DFT results

The point defect V_{O}⁰ in BaIrO6Sb (space group P312) (27-atom cell) was studied in r2SCAN+D3(BJ)-ATM, where its net spin magnetic moment per cell equals 4 Bohr magnetons and its highest spin magnetic moment among all atomic sites equals 0.884 Bohr magnetons. The point defect N_{i}⁰ in ordered In0.6Ga0.4N (space group Cm) (30-atom cell) was studied in GAM (remark: doubtful: the moment doesn't fit the electron count, so bands are partly filled on this k-mesh), where its net spin magnetic moment per cell equals 1.123 Bohr magnetons and its highest spin magnetic moment among all atomic sites equals 0.364 Bohr magnetons. Within HSE06, the point defect V_{K}⁰ in CdK2N12 (space group C2/m) (45-atom cell) (remark: doubtful) is found to have a net spin magnetic moment per cell of 1 Bohr magnetons. Within PBEsol, the point defect Sn_{Sb} in Na2SbScSe4 (space group P2/m) (1 in 4) (remark: doubtful) is found to have a net spin magnetic moment per cell of 0.190 Bohr magnetons and a highest spin magnetic moment among all atomic sites of 0.033 Bohr magnetons. The point defect P_{O} (site 7 of 9) in triclinic La2O9W2 (1 in 18) was studied in LDA, where its net spin magnetic moment per cell equals 1 Bohr magnetons and its highest spin magnetic moment among all atomic sites equals 0.308 Bohr magnetons. Within r²SCAN, the point defect Sr_{K} (site 1 of 2) in AsCl6K2Tl (space group R3) (1 in 6) is found to have a net spin magnetic moment per cell of 1 Bohr magnetons and a highest spin magnetic moment among all atomic sites of 0.432 Bohr magnetons. The point defect Cr_{Mg} in magnesium tetraboride (space group Pnma) (1 in 8) was studied in PBEsol+SOC (remark: doubtful: the moment doesn't fit the electron count, so bands are partly filled on this k-mesh), where its net spin magnetic moment per cell equals 4.135 Bohr magnetons, its highest spin magnetic moment among all atomic sites equals 3.450 Bohr magnetons and its maximum magnitude of the site-projected orbital moment equals 0.045 Bohr magnetons. Within PBEsol, the point defect Re_{Cu} in stannite Cu2SiTe4Zn (1 in 10) (remark: doubtful: the moment doesn't fit the electron count, so bands are partly filled on this k-mesh) is found to have a net spin magnetic moment per cell of 1.5 Bohr magnetons and a highest spin magnetic moment among all atomic sites of 0.602 Bohr magnetons. The point defect Se_{Br} in alpha-beryllium bromide (25% Se) was studied in r2SCAN+rVV10, where its net spin magnetic moment per cell equals 1 Bohr magnetons and its highest spin magnetic moment among all atomic sites equals 0.500 Bohr magnetons. Within PBEsol, a neutral P vacancy (site 2 of 2) in Ga2Al3P2Sb3 (space group R3m) (40-atom cell) (remark: doubtful) is found to have a net spin magnetic moment per cell of 0.173 Bohr magnetons and a highest spin magnetic moment among all atomic sites of 0.015 Bohr magnetons. The point defect V_{Br}⁰ (site 1 of 3) in Br7Mn2Rb3 (space group I4/mmm) (24-atom cell) was studied in r²SCAN (remark: not the ground state; doubtful: the moment doesn't fit the electron count, so bands are partly filled on this k-mesh), where its net spin magnetic moment per cell equals 19.22 Bohr magnetons and its highest spin magnetic moment among all atomic sites equals 4.462 Bohr magnetons. Within PBEsol, the point defect V_{Ga}⁰ (site 2 of 3) in AlAs3Ga3N (space group Pm) (32-atom cell) (remark: doubtful) is found to have a net spin magnetic moment per cell of 0.248 Bohr magnetons and a highest spin magnetic moment among all atomic sites of 0.035 Bohr magnetons. A neutral Hf vacancy (site 1 of 2) in Hf2ZrTiO8 (space group Pm) (24-atom cell) was studied in PBEsol, where its net spin magnetic moment per cell equals 4 Bohr magnetons and its highest spin magnetic moment among all atomic sites equals 0.741 Bohr magnetons. Within LDA, N substituting for O (site 3 of 9) in La3YSc2O9 (space group Cm) (1 in 27) is found to have a net spin magnetic moment per cell of 1 Bohr magnetons and a highest spin magnetic moment among all atomic sites of 0.740 Bohr magnetons. W substituting for Mg in MgAl2O4 (space group Cmcm) (1 in 6) was studied in PBEsol, where its net spin magnetic moment per cell equals 2 Bohr magnetons and its highest spin magnetic moment among all atomic sites equals 1.050 Bohr magnetons. Within r²SCAN, a neutral Ca vacancy in CaZnSi2N4 (space group I-4) (40-atom cell) is found to have a net spin magnetic moment per cell of 2 Bohr magnetons and a highest spin magnetic moment among all atomic sites of 0.205 Bohr magnetons. The point defect V_{C}⁰ in C2Cr2N3Ti3 (space group R-3m) (40-atom cell) was studied in HSE06, where its net spin magnetic moment per cell equals 18.02 Bohr magnetons and its highest spin magnetic moment among all atomic sites equals 2.505 Bohr magnetons. Within mBEEF, a neutral In vacancy (site 5 of 6) in In2NP (space group Cm) (36-atom cell) (remark: doubtful: the moment doesn't fit the electron count, so bands are partly filled on this k-mesh) is found to have a net spin magnetic moment per cell of 2.707 Bohr magnetons and a highest spin magnetic moment among all atomic sites of 0.591 Bohr magnetons. Within PBEsol, the point defect Rb_{i}⁰ in Br6GeRbSb (space group P312) (27-atom cell) is found to have a net spin magnetic moment per cell of 1 Bohr magnetons. Zn substituting for Si in zinc-blende SiGe (space group F-43m) (1 in 27) was studied in LDA (remark: doubtful: the moment doesn't fit the electron count, so bands are partly filled on this k-mesh), where its net spin magnetic moment per cell equals 0.750 Bohr magnetons and its highest spin magnetic moment among all atomic sites equals 0.085 Bohr magnetons. Within B1WC, the point defect Co_{Mo} in 2H-molybdenum diselenide (1 in 8) is found to have a net spin magnetic moment per cell of 1 Bohr magnetons and a highest spin magnetic moment among all atomic sites of 1.443 Bohr magnetons. The point defect As_{Te} in Ag2S3SnTeZn (space group P1) (1 in 4) was studied in r²SCAN, where its net spin magnetic moment per cell equals 1 Bohr magnetons and its highest spin magnetic moment among all atomic sites equals 0.287 Bohr magnetons. full-Heusler Co2GaMn was studied in r²SCAN, where its net spin magnetic moment per cell equals 34.8 Bohr magnetons and its highest spin magnetic moment among all atomic sites equals 2.978 Bohr magnetons. In experiments on it, the ordered moment is 3 μB (L21, for Mn). A neutral Sr interstitial in Sr3MoO6 (space group R-3) (40-atom cell) was studied in PBEsol, where its net spin magnetic moment per cell equals 2 Bohr magnetons and its highest spin magnetic moment among all atomic sites equals 0.442 Bohr magnetons.